{"compound": "orthorhombic W3Ta", "space_group": "Cmmm", "method": "EAM (force field)", "remark": "without LO-TO splitting", "ω_max(Γ) [1/cm]": 222}
{"compound": "monoclinic Al6Ni2TaTi3", "space_group": "P2/m", "method": "SevenNet-0 (machine-learned potential)", "remark": "without LO-TO splitting", "ω_max(Γ) [1/cm]": 352}
{"compound": "orthorhombic ordered Mg0.8Zn0.2O", "space_group": "Immm", "method": "PBEsol", "remark": "without LO-TO splitting", "ω_max(Γ) [1/cm]": 605}
{"compound": "TiMoN2", "space_group": "P-3m1", "method": "PBEsol", "remark": "without LO-TO splitting", "ω_max(Γ) [1/cm]": 624}
{"compound": "monoclinic Al4GeO8", "space_group": "C2/m", "method": "rigid-ion Morse (force field)", "remark": "without LO-TO splitting", "ω_max(Γ) [1/cm]": 954}
{"compound": "Li2NbBiO6", "space_group": "R-3", "method": "PBE", "remark": "without LO-TO splitting", "ω_max(Γ) [1/cm]": 721}
{"compound": "orthorhombic Zn2HgS2Se", "space_group": "Imm2", "method": "PET-OMAD-S (machine-learned potential)", "remark": "without LO-TO splitting", "ω_max(Γ) [1/cm]": 312}
{"compound": "WPBr", "space_group": "R3m", "method": "PET-OMAD-S+D3(BJ) (machine-learned potential)", "remark": "without LO-TO splitting", "ω_max(Γ) [1/cm]": 398}